Computed values

4H-SiC [P63mc, hexagonal], (C(Si) + C(i)) complex, 4H polytype, charge +1, spin 1/2, on the quasi-cubic site of Si, about Cs symmetry, nucleus: C with 3 C at 1.40 to 1.52 Å, part of the defect and with the most spin | PBEsol on HSE06 geometries | isotropic ¹³C hyperfine coupling constant: 72.0 MHz | ¹³C anisotropic hyperfine parameter b (A∥ = a + 2b): 54.1 MHz | spin density integrated over the atom's Voronoi cell: 0.500 electrons
cubic diamond (C), (Si(C) + Va(C)) complex, charge -1, spin 1/2, about C2h symmetry, nucleus: C with 4 C at 1.52 to 1.56 Å, 1.52 Å from the atom with the most spin, mean of 4 alike | HSE06 | isotropic ¹³C hyperfine coupling constant: -5.18 MHz | ¹³C anisotropic hyperfine parameter b (A∥ = a + 2b): 1.95 MHz | spin density integrated over the atom's Voronoi cell: 0.008 electrons | s-orbital spin population in the atom's PAW sphere: -0.001 electrons | p-projected spin magnetization within the atom's PAW sphere: 0.005 electrons